{"formula": "β-silicon nitride", "sg": "P6₃/m, no. 176", "case": "Mg-Si pair (Mg_Si–Si_N), nitrogen site having 3 silicon neighbours, mean distance 1.74 Å, excess of spin-up over spin-down worth 1 μB at charge +2 and 0 μB at charge +1, charge +1 relaxed to a metastable form", "xc": "DFT-r2SCAN", "remark": "it has rearranged away from the named sites; a lower electronic state was found; such values missed their lab check", "free-to-bound emission linewidth at 0 K (electron capture in charge state +2) [eV]": 0.45, "PL FWHM (0 K, hole capture, initial charge +1) [eV]": 0.53}
{"formula": "amorphous In-Ga-Zn oxide (In:Ga:Zn = 3:1:2)", "case": "In atom (bonded to 6 O; 3.58 Å from the defect) at an O vacancy with one H 2.3 Å away (charge -1; as H on metal; the missing O was bonded to 3 In and 1 Ga; the metals nearest to the vacant site are Ga at 1.8 Å, In at 2.1 Å, In at 2.3 Å, In at 2.7 Å and Zn at 3.0 Å)", "xc": "DFT-r2SCAN", "remark": "not checked against measurements; a learned potential made the glass; the structure isn't a minimum in HSE06; it may ionize in a larger cell; metals trap two of the electrons, and in HSE06 such forms are almost never as stable as charge +1; without the cell's charged background, about 0.2 eV higher per unit of positive charge; with the core hole its sign may differ", "initial-state In 1s binding energy relative to the average for indium in the defect-free film [eV]": 0.05, "In 1s binding energy shift without final-state effects, relative to the same atom in the absence of the defect [eV]": -0.02}
{"formula": "amorphous In-Zn oxide (In:Zn = 1:1)", "case": "O atom (bonded to 4 In; to 3 In without the defect; 3.46 Å from the defect) at interstitial H (charge +1; as a hydroxyl; nearest metals Zn at 2.5 Å, Zn at 2.6 Å, Zn at 2.6 Å, In at 2.6 Å and In at 2.8 Å)", "xc": "HSE06 on r2SCAN geometries", "remark": "such values missed their lab check; a learned potential made the glass", "¹⁷O C_Q [MHz]": -2.52}
{"formula": "one additional Rh atom in an amorphous SiO₂ network carrying one OH group per six Si atoms", "case": "total charge +3, EF halfway between the band edges, sample mean over cells with the metal at each cell's lowest-energy site", "xc": "DFT-r2SCAN", "remark": "not checked against measurements; the glass is a bond-switching model", "solution energy with respect to elemental bulk Rh [eV]": 9.65, "formation energy with μ_Rh set to the energy of an isolated Rh atom [eV]": 4.24}
{"formula": "quartz (silica)", "sg": "P3₂21, no. 154", "case": "C-Zr pair (C_Si–Zr_Si), charge +1, spin 1/2, about C1 symmetry, nucleus: O with 1 C at 1.30 Å and 1 Si at 1.69 Å, 2.74 Å from the atom with the most spin", "xc": "DFT-HSE06", "isotropic hyperfine interaction with the oxygen-17 nucleus [MHz]": -9.24, "anisotropic part b of the ¹⁷O hyperfine interaction (A∥ = a_iso + 2b) [MHz]": -2.29, "¹⁷O quadrupole coupling constant [MHz]": -8.88, "asymmetry parameter of the electric-field-gradient (EFG) tensor": 0.80, "atomic spin population (Voronoi partitioning) [electrons]": 0.013, "local s-channel spin population (PAW-sphere projection) [electrons]": 0.001}
{"formula": "reaction cyclo[CCHCHCHCHCHCHCH]* → CHCHCHCHCHCCHCH* on Al/Cu-terminated η2-CuAl(001) (axes b < c < a)", "xc": "rev-vdW-DF2", "transition-state C–C bond length for the bond being broken [Å]": 2.17, "magnitude of the TS imaginary frequency with the slab atoms held fixed [cm^-1]": 328, "net adsorbate charge at the transition state from Bader analysis [e]": -2.09, "ZPVE correction to the forward barrier height [eV]": -0.08}
{"formula": "nickel disilicide (NiSi₂)", "sg": "Fm3̄m, no. 225", "case": "Os diffusing by the vacancy mechanism, on the Ni sublattice, in a pair with one Ni vacancy", "xc": "DFT-r2SCAN", "QTAIM (Bader) net atomic charge of Os at the saddle point [e]": -1.85, "m_Os at the TS [μB]": 0, "saddle-point relaxation volume [Å³]": 12.5, "shortest Os-Si interatomic distance at the saddle point [Å]": 2.23, "shortest Os-Ni interatomic distance at the saddle point [Å]": 2.66}
{"formula": "polar o-HfO₂ co-doped on the cation sublattice with Si (3.12%) and Ce (3.12%)", "case": "all stresses relaxed to zero, one SQS model Hf₃₀SiCeO₆₄, homogeneous (not domain-wall) switching with polar and spacer layers swapped", "xc": "HSE06 on r2SCAN+rVV10 geometries", "remark": "not checked against measurements; may be too low, as this method's own top may lie elsewhere; another path to the same state is lower", "switching barrier Eb [meV per formula unit]": 22.9}
{"formula": "monoclinic zirconia", "case": "Ca-vacancy pair (Ca_Zr–V_O), charge -1, spin 1/2, on the O site with 3 Zr at a mean 2.09 Å, about C1 symmetry, nucleus: Ca with 6 O at 2.19 to 2.36 Å, part of the defect, 4.06 Å from the atom with the most spin", "xc": "DD-PBE0 on HSE06 geometries", "remark": "the isotropic part lacks core polarization", "isotropic ⁴³Ca hyperfine coupling a [MHz]": -15.8, "anisotropic ⁴³Ca hyperfine constant b (A∥ = a + 2b) [MHz]": -1.85}
{"formula": "O vacancy close to an interface in the HfO₂:Al/SiO₂/Si(001) stack", "case": "0.8 Å into the amorphous SiO2 from interface 2, the first interface of SiO2 with HfO2, total charge 0, reaction: Si-Si + a free H atom → Si• + H-Si, or a bridge of H", "xc": "HISS", "remark": "one path at one site in one model; may include a change elsewhere in the stack; not checked against measurements", "ΔEIS vs. the neutral site and an isolated H atom [eV]": 0.10, "energy of the transition state relative to the neutral site alone and a free H atom [eV]": 0.15, "energy of the final state relative to the neutral site alone and an isolated H atom [eV]": -0.80}
{"formula": "adsorbed Al(CH₃)₃ on the Al-terminated ZrAl₃(110) slab in the D0₂₃ structure", "xc": "optB88-vdW//rev-vdW-DF2", "remark": "the same calculation in rev-vdW-DF2 missed its lab check on binding energies; some starts fell apart, so it may be short-lived", "Gibbs adsorption energy within the harmonic approximation at 200 °C and 10 Pa [eV]": 0.23, "Gibbs adsorption energy within the harmonic approximation at 300 °C and 10 Pa [eV]": 0.51, "Gibbs adsorption energy within the harmonic approximation at 400 °C and 10 Pa [eV]": 0.79}
{"formula": "Ge(111), with one H on each top Ge atom", "case": "etch step (*Ge)GeH2Cl + HCl(g) → *GeH + GeH2Cl2(g) (HCl breaking the last Ge-Ge back bond), 1.25 nm² cell", "xc": "r2SCAN+rVV10", "remark": "its k-points omit Γ, so the gap may be too wide", "slab LUMO energy vs. vacuum after reaction, with any gas-phase product removed [eV]": -3.20}